We ran r2SCAN on Zr6Ta3Mo2C9 (space group C2/m, No. 12) and found that its density ρ is 8.89 g cm⁻³, its decomposition energy (negative if stable) is 96 meV per atom, its E_coh is 7.63 eV/atom and its density of states at the Fermi level is 0.28 per eV per atom.
When LiScSn (space group P63/mmc, No. 194) (spin-restricted) is calculated with r2SCAN, the bulk modulus is 62 GPa.